Computed values

Formula, Space group, System, Method, Remark, Result
gas-phase reaction SiCl3N(C(CH3)(NCH3))(CH3) → CH3NC(CH3)NCH2 + SiHCl3, -, -, ωB97M-V//PBE0-D3(BJ), this method missed its lab check on main-group barriers, activation enthalpy at 298 K (one step) 254.9 kJ mol⁻¹
Ru single atom on free-standing 1H-phase MoS2 monolayer with one Re dopant occupying one Mo site, -, -, HSE06+rVV10 on r2SCAN+rVV10 geometries, not checked against measurements, "permeation barrier across the sheet, referenced to the landing site 2.69 eV"
"silanol-terminated SiO2(101) in the α-cristobalite structure, αOH = 4.9 OH/nm² (single silanols only)", -, "reaction O-HfCl3* + H2O → O-HfCl2(OH)* + HCl (co-reactant's ligand exchange; following O-H* + HfCl4 → O-HfCl3* + HCl; the grafted Hf is bonded to one O and one OH of the surface), surface supercell of 1.63 nm²", transition-state theory on RPBE//r2SCAN+rVV10, r2SCAN+rVV10 missed its lab check on barriers; the products lie above the transition state, "lg(r/s⁻¹) per free surface site, gas → TS, 1 Torr, 200 °C -0.7; lg(r/s⁻¹) per free surface site, gas → TS, 1 Torr, 300 °C 0.0; lg(r/s⁻¹) per free surface site, gas → TS, 1 Torr, 400 °C 0.5; log10 of the surface reaction rate constant in s⁻¹, starting from the adsorbed state, at 100 °C 3.3; log10 of the surface reaction rate constant in s⁻¹, starting from the adsorbed state, at 200 °C 5.5; log10 of the surface reaction rate constant in s⁻¹, starting from the adsorbed state, at 300 °C 7.0"
"amorphous multicomponent oxide with In, Ga and Zn cations in a mole ratio of 1:3:6", -, "O atom (bonded to 1 In, 1 Ga and 1 Zn; 3.34 Å from the defect) at an O vacancy (charge +2; the missing O was bonded to 1 Ga and 3 Zn; nearest metals Zn at 1.9 Å, Zn at 2.4 Å, Ga at 2.8 Å, Zn at 3.0 Å and Zn at 3.1 Å)", r²SCAN, such values missed their lab check; a learned potential made the glass, C_Q (e²qQ/h) of ¹⁷O 5.10 MHz; ηQ 0.46
"SiH(NMe2)3 adsorbed on chlorinated monoclinic HfO2(-111), with 2.3 terminal Cl and 6.9 bridging Cl per nm²", -, "coverage 0.76 × 10¹⁴ cm⁻², molecular state", HSE06-D3//r2SCAN+rVV10, not checked against measurements, adsorption energy (negative if bound) -0.82 eV
"amorphous multicomponent oxide with In, Ga and Zn cations in a mole ratio of 3:1:1", -, "O atom (neighbours In at 2.01 Å (which has 5 O), In at 2.08 Å (6 O), In at 2.16 Å (5 O); 2.69 Å from the defect) at an O vacancy (charge +2; the missing O was bonded to 2 In and 2 Zn; nearest metals Zn at 2.2 Å, In at 2.4 Å, In at 2.5 Å, Zn at 2.7 Å and Ga at 3.4 Å), spectral broadening 1 eV, measured ZnO peak used as the energy calibration standard", r2SCAN with a full core hole, not checked against measurements; a learned potential made the glass, maximum cross-section σ_max of the 1st of 4 O K-edge absorption peaks 0.80 Mb; σ_abs at O K-edge peak 2 of 4 0.83 Mb; peak absorption cross section σ_peak at the oxygen K edge (3rd peak out of 4) 0.58 Mb; photoabsorption cross-section σ at O K-edge peak 4 of 4 0.38 Mb
HfO + Cl⁺ + 2e⁻ channel in the electron ionization of gas-phase HfOCl, -, -, r2SCAN-D4//ωB97X-D3(BJ), not checked against measurements, thermochemical threshold Eth(0 K) 17.80 eV
monoclinic ZrO2, P21/c, "Te on O's site, on the O site with 3 Zr neighbours at a mean 2.09 Å, net spin 1 μB at charge +3 and 0 μB at charge +2, in a metastable form at charge +3", r²SCAN, it has rearranged away from the named sites; one charge is never the lowest (negative U); such values missed their lab check, "relaxation energy in charge state +3, from the equilibrium geometry of charge state +2 0.81 eV; Huang-Rhys parameter for charge state +3, from the relaxed geometry of charge state +2 19; effective phonon energy at charge +3, +3/+2 configuration coordinate 33 meV; relaxation energy in charge state +2, from the equilibrium geometry of charge state +3 0.86 eV; Huang-Rhys parameter for charge state +2, from the relaxed geometry of charge state +3 21; effective phonon energy at charge +2, +3/+2 configuration coordinate 34 meV"
Co(0001) (clean surface), -, "Mo atom (bonded to 2 O and 2 Cl, and to Co of the surface) of intact adsorbed MoO2Cl2, adsorbed at a surface density of 1.19 × 10¹⁴ per cm²", r2SCAN on r2SCAN+rVV10 geometries, "partly dissociated, with a bond stretched by over 18%; at best metastable, as a reacted form is lower", Mo Bader charge (ground state) 1.80 e; atoms-in-molecules (AIM) charge on Mo with the core vacancy present and its charge counted 1.39 e; m_spin at the Mo site (ground state) -0.53 μ_B; local spin moment of Mo in the presence of the core hole -1.14 μ_B; extra electrons in the adsorbate's Bader volumes with the core hole relative to the ground state (overestimate of charge transfer) 1.20
gas-phase reaction WHF4 → WF3 + HF, -, -, ωB97M(2)//PBE0-D3(BJ), not checked against measurements, ΔH(298 K) of reaction 194.7 kJ mol⁻¹
C2H4(ads) → CH2CH(ads) + H(ads) on the Mo(110) surface, -, -, RPBE//rev-vdW-DF2, -, activation barrier relative to the adsorbed reactant 0.47 eV; saddle-point energy with respect to the gaseous reactant -0.47 eV
a-Ta2O5 with a surface OH coverage of 4.7 per nm², -, "reaction MoCl5 → MoCl4* + Cl* at a full inhibitor layer of (dimethylamino)trimethylsilane (bound by SiMe3(NMe2) + H* → SiC3H9* + C2H7N; 3.9 per nm²), less one molecule per cell,, supercell area of 1.27 nm²", HSE06-D3(BJ)//r2SCAN+rVV10, "not checked against measurements; a product has no bond to the surface, and might desorb; one patch of a glass that a learned potential made; the slab has a lower form", E(adsorbed products) − E(separated reactants) -1.34 eV
polar orthorhombic (Pca21) ZrO2 with Bi on 6.25% of the cation sites and compensating vacancies on 1.56% of the O sites, -, "stress-free, one quasi-random Zr30Bi2O63 cell", r²SCAN, not checked against measurements, calculated band-gap energy (counting any defect levels) 2.96 eV
amorphous Si3N4 surface terminated with 4.3 NH2 and 4.3 NH per nm², -, "etch step (*N)SiF3 + HCl(g) → *NH + SiClF3(g) (HCl breaking the last Si-N back bond; once the site has reacted with 2 HF), surface Si with pre-reaction bonds to F of 1.58, 1.58 and 1.58 Å and to N of 1.67 Å, of which the 1.67 Å one breaks, lateral cell area 1.16 nm²", rev-vdW-DF2//r2SCAN+rVV10, "not checked against measurements; its edge-sharing tetrahedra may be unusually reactive; one patch of a glass that a learned potential made; one site of one small amorphous model; the surface is metastable, as it has a lower form", relative energy of the separated products (separated reactants = 0) 0.38 eV; energy of reaction from infinitely separated reactants to surface-bound products prior to desorption 0.09 eV; desorption energy of the gas-phase product 0.30 eV
"Si0.5Ge0.5(100)-(2×1) surface, each dimer atom capped by one Cl", -, "etch step (*Si)GeCl3 + Cl2(g) → *SiCl + GeCl4(g) (Cl2 breaking the last Ge-Si back bond; once the site has reacted with 2 Cl2), initial first coordination shell of one Ge: Cl at 2.17, 2.17, 2.17 Å and Si at 2.52 Å, in-plane cell area 1.22 nm²", rev-vdW-DF2//r2SCAN+rVV10, not checked against measurements; includes the strain of a crowded layer; one random arrangement of the alloy, ΔEr from isolated reactants to desorbed products -3.29 eV
the aqueous cleavage of the Si-N bond of SiF3-NHSiH3 (a cluster model of silicon nitride) by NH3, -, "3 further explicit waters, etchant at 1 mol/L, associative path", ωB97M-V/SMD//B3LYP-D4, this method missed its lab check, electronic energy of the pre-reaction complex with respect to the separated reactants -20.9 kJ mol⁻¹; electronic energy of adduct IM1 with respect to the separated reactants -113.1 kJ mol⁻¹; electronic energy of the second saddle point (H transfer) relative to the separated-reactant asymptote -58.3 kJ mol⁻¹; electronic energy ΔE of intermediate 2 (adduct) referenced to the free reactants -86.2 kJ mol⁻¹; electronic energy of the third transition state (formation of the Si–N bond) with respect to the isolated reactants -57.2 kJ mol⁻¹; electronic energy of adduct INT3 minus the sum of the electronic energies of the isolated reactants -122.0 kJ mol⁻¹
(40-45) twin boundary in WC-type TaN, -, -, RPBE, not checked against measurements; a lower structure may exist; the cut leaves faces that lie above the crystal's plain ones, work of separation of the interface 3.76 J m⁻²
the aqueous oxidation of the Ge-H bond of GeH(GeH3)2-H (a cluster model of germanium) by HO2⁻, -, "no further explicit waters, etchant at 1 mol/L, one-step oxidation", r2SCAN-D4/SMD//B3LYP-D4, "this method missed its lab check; with so few waters the separated reactants lie too high, so the etchant seems too reactive", Gibbs free energy of the reactant complex relative to the separated reactants at 25 °C 23.0 kJ mol⁻¹; free-energy barrier from the separated reactants for formation of the Ge–O and H–O bonds with cleavage of the Ge–H and O–O bonds at 25 °C 52.4 kJ mol⁻¹; Gibbs free energy of the product complex relative to the separated reactants at 25 °C -349.6 kJ mol⁻¹
pristine TiN(100), -, "reaction [C5H7O2]* + Ru(C6H6)(chd) → [C5H7O2]Ru(C6H6)* + chd (Ru(C6H6)(chd) = (benzene)(1,3-cyclohexadiene)ruthenium) at a full inhibitor layer of acetylacetone (enol) (bound by Hacac → C5H7O2* + ½ H2; 3.4 per nm²), in-plane cell area 1.78 nm², pressure of the gas 10 Pa", transition-state theory on r2SCAN+rVV10, "not checked against measurements; from a constrained structure, not a true saddle; its electronic state is in doubt; the final products' energy is unknown; with estimated vibrations", "base-10 logarithm of the per-site net rate in s⁻¹ at 150 °C, assuming no competing reactions -58.3; base-10 logarithm of the per-site net rate in s⁻¹ at 250 °C, assuming no competing reactions -47.4; base-10 logarithm of the per-site net rate in s⁻¹ at 350 °C, assuming no competing reactions -39.9"
monoclinic gallium oxide, -, "magnesium–carbon defect pair (Mg(Ga)–C(O)), charge +2, at a 6-fold site of Ga and a 3-fold site of O, C1 symmetry, local vibrational mode: the 2nd highest of 2, mainly a stretch of O-C", RPBE at r2SCAN's lattice, "its lab check passed, but had no case like this", vibrational frequency in the harmonic approximation 965 cm^-1
gas-phase dissociative ionization e⁻ + Cu(acac)(PH3) → Cu(PH3) + acac⁺ (rearranged) + 2 e⁻, -, acac: acetylacetonato, B2GP-PLYP-D3(BJ)//ωB97X-D3(BJ), not checked against measurements, thermochemical threshold Eth(0 K) 12.85 eV
reaction of MoO2Br2 with SiHCl3 to form MoO2(SiCl3)Br and HBr in the gas phase, -, -, ωB97X-D3(BJ), -, "Δ‡S at 298 K and 1 bar (singlet PES, referenced to separated reactants) -155.5 J/(mol K); ZPE contribution to ΔH‡ relative to the separated reactants on the singlet surface -8.0 kJ mol⁻¹"
bare Cu(111), -, "surface Cu atom (bonded to 9 Cu, and to O of the adsorbate; 0.1 Å above the adsorbate-free surface's top heavy atom) beside intact adsorbed CF3COOH, coverage 1.14 per nm²", RPBE ΔSCF on r2SCAN+rVV10 geometries, "its lab check passed, but had no case like this", Cu 2p3/2 core-level binding energy relative to EF (calibrated against one experimental peak) 932.47 eV; Cu 2p3/2 core-level shift with respect to the substrate line -0.34 eV
2H-tungsten disulfide, P6_3/mmc, bismuth atom occupying a tungsten lattice site (Bi(W)), r2SCAN+rVV10 with HSE06 band edges, "not converged with the cell's size; spin-orbit coupling matters here, and is left out; a lower state may be missing; this method missed its lab check", trap level Et − Ev (0/−) 0.35 eV; trap depth Ec − Et (0/−) 1.23 eV
perovskite SrSnO3, -, "(110) film at +2% biaxial strain, space group Pnma, pseudocubic axes a ≤ b, single domain at 0 K and fixed strain", r2SCAN+rVV10 with PBEsol's Born charges and ε∞, not checked against measurements, lowest eigenvalue of ε(0) 15.5; middle eigenvalue of ε_static 17.2; largest principal static dielectric constant 18.6
the gas-phase dissociative electron attachment e⁻ + WI → W + I⁻, -, -, PBE0-D3(BJ)//ωB97X-D3(BJ), not checked against measurements; a ground state's spin is unsure, thermochemical threshold Eth(0 K) -0.06 eV
gas-phase dissociation Rh(EtCp) → Rh + EtCp, -, -, PBE0-D3(BJ)//ωB97X-D3(BJ), not checked against measurements; a ground state's spin is unsure; an atom's spin-orbit lowering may be too small, BDE at 0 K 3.00 eV
H adatom on the Rh(111) surface with an initial C areal density of 4.0 nm⁻², -, A = 1.01 nm², rev-vdW-DF2, -, Bader net charge Q_ads -0.14 e; adsorbate-induced work function change -0.01 eV; highest adsorbate normal-mode frequency (harmonic approximation) 1174 cm^-1
Bi3 cluster adsorbed on Si(111) with 1 ML H (H to top Si atom ratio of 1:1), -, "lowest-energy geometry found, no chemical reaction with the support", r2SCAN+rVV10, this method missed its lab check; rests on an intact structure that is metastable against reacting with the surface, cluster binding energy per atom vs. separated adatoms on the surface (positive = bound) 1.43 eV; detachment energy of one atom to an isolated adatom 2.15 eV
surface reaction Ru(hfac)(CO)2(ads) → Ru(CO)2(ads) + hfac(ads) on Ru(0001), -, hfac: hexafluoroacetylacetonate, r2SCAN+rVV10//rev-vdW-DF2, this method puts whole depositions too far uphill, ΔEr (each adsorbed species calculated separately) -0.05 eV
FE ZrO2(001) (Pca2_1) between Si-terminated NiSi2(001) plates with no voltage across them, -, "thickness = 8 cation planes, misfit strain applied to the fluorite-type NiSi2 electrodes, abrupt interfaces and a single domain assumed, polarization w.r.t. nonpolar cubic fluorite", r2SCAN+rVV10, not checked against measurements, bulk ⟨Δz⟩ (mean out-of-plane polar cation–anion offset) 0.29 angstrom
SiCl3 adsorbed on the mixed cobalt/silicon-terminated (100) face of CoSi already covered with 7.7 oxygen atoms per square nanometer, -, A = 1.17 nm², r2SCAN+rVV10//rev-vdW-DF2, the same calculation in rev-vdW-DF2 missed its lab check on clean surfaces; the surface itself rearranges; the energy of spin polarization is rev-vdW-DF2's; the layer rearranges into a lower form than its reference; the layer has a lower arrangement that the search missed; the slab's lower magnetic state isn't used, formation energy w.r.t. HCl(g) + SiH4(g) + H2(g) -4.39 eV; adsorption energy difference from the bare surface (positive if weaker) -0.38 eV